Computed values

single H atom on the (110) facet of IrAl terminated by both Al and Ir, precovered with 11.7 H per square nanometre, surface cell area 1.02 nm² by rev-vdW-DF2 (remark: this method missed its lab check on clean surfaces) => energy of formation from H2(g) -0.47 eV, coverage-induced change in adsorption energy from the clean surface (positive if weaker) 0.15 eV
the gas-phase abstraction In(CH3)3 + CF3 → In(CH2)(CH3)2 + CHF3 by PBE0-D3(BJ)//ωB97X-D3(BJ) => enthalpy of reaction at 298 K -18.0 kJ/mol
amorphous In-Ga-Zn-O (In:Ga:Zn = 2:3:1), O atom (bonded to 2 In and 1 Ga; 2.46 Å from the defect) at interstitial H (charge +1; as a hydroxyl; nearest metals Ga at 2.4 Å, Ga at 2.5 Å, Ga at 3.2 Å, Ga at 3.2 Å and In at 3.5 Å) by r²SCAN (remark: not checked against measurements; a learned potential made the glass; includes a lasting rearrangement of the glass; without the cell's charged background, about 0.2 eV higher per unit of positive charge; with the core hole its sign may differ) => O 1s binding energy shift in the initial-state approximation, relative to the O mean in the pristine film -0.32 eV, initial-state contribution to the O 1s binding energy shift, referenced to the same atom with no defect present 0.11 eV
amorphous In2O3, O atom (bonded to 4 In; 3.85 Å from the defect) at an O vacancy holding one H (charge -1; as H on metal; the missing O was bonded to 4 In; nearest metals In at 1.9 Å, In at 2.2 Å, In at 2.4 Å, In at 2.4 Å and In at 3.4 Å) by LAK on r2SCAN geometries (remark: such values missed their lab check; a learned potential made the glass; it may ionize in a larger cell; metals trap two of the electrons, and in HSE06 such forms are almost never as stable as charge +1; includes a lasting rearrangement of the glass) => nuclear quadrupole coupling constant C_Q of ¹⁷O 2.91 MHz
amorphous Ga-Zn oxide (Ga:Zn = 5:1), O atom (bonded to 3 Ga; 2.98 Å from the defect) at interstitial H (charge -1; as H on metal; nearest metals Ga at 1.6 Å, Ga at 2.6 Å, Ga at 2.7 Å, Ga at 2.8 Å and Zn at 2.9 Å) by HSE06 on r2SCAN geometries (remark: such values missed their lab check; a learned potential made the glass; usually not the lowest form at this charge) => nuclear quadrupole coupling constant C_Q of ¹⁷O 5.90 MHz
tin silicate model compound SiF3-OSn(OH)3 undergoing Si–O cleavage by OH⁻ in aqueous medium, associative attack at 1 molar etchant, with 3 more water molecules included explicitly by r2SCAN-D4/SMD//B3LYP-D4 (remark: this method missed its lab check; includes the metal's uptake of water; the metal may hold too few waters; forms with a further bridge, which can be much lower, were left out) => Gibbs free energy of the third intermediate (adduct) relative to the separated reactants at 25 °C -110.5 kJ/mol, G_rel of the 4th intermediate (adduct, 25 °C, separated reactants as reference) -109.7 kJ/mol, Gibbs free energy of the fifth transition state (Si–O bond cleavage) relative to the separated reactants at 25 °C -83.9 kJ/mol, ΔG(separated reactants → product complex) at 25 °C -106.8 kJ/mol
alpha-Al2O3 in R-3c, Cu on Al's site, net spin 2 μB at charge 0 and 1 μB at charge -1 by r²SCAN => ΔQ (0/-1) 1.37 amu^½ Å, max. atomic displacement, 0/-1 0.10 angstrom
Si(111), with one OH on each top Si atom, O atom (in Cl2MoO2; bonded to Mo, and to 2 Si of the surface) of reacted MoO2Cl2 (split into Cl2MoO (on O) and O (on Si)), coverage 0.87 per nm² by r2SCAN+rVV10 (remark: an idealized termination; other products may be lower) => bond length d(O-Mo) 2.30 angstrom, minimum adsorbate–substrate bond length d(O–Si) 1.68 angstrom, longest O–Si(surf) bond length 1.72 angstrom, height z (z = 0 at the top heavy atom of the adsorbate-free surface) -1.2 angstrom